{"compound": "Fe2PCl", "space_group": "P4mm", "method": "r²SCAN", "remark": "doubtful", "density of states within about 0.4 eV of the Fermi level [states/eV per atom]": 0.676}
{"compound": "CoTa", "space_group": "No. 221", "method": "GGA-PBEsol", "remark": "not the ground state", "volume [Å³/atom]": 14.1}
{"compound": "cubic SrF2", "space_group": "Fm-3m", "system": "-1.2% biaxial strain in the (110) plane", "method": "GW (G0W0 from PBE)", "calculated smallest direct gap [eV]": 10.39}
{"compound": "ordered In0.5Ga0.5As", "space_group": "No. 166", "method": "CHGNet 0.3.0 (machine-learned potential)", "volume [Å³/atom]": 22.1}